DFT results

| Formula | Space group | Method | D_calc [g/cm3] | E_hull (compound itself excluded from the hull) [meV atom⁻¹] | E_coh per atom [eV per atom] | N(EF) [per eV per atom] |
|---|---|---|---|---|---|---|
| hexagonal PtYGe | No. 194 | r2SCAN | 9.93 | 54 | 5.74 | 0.65 |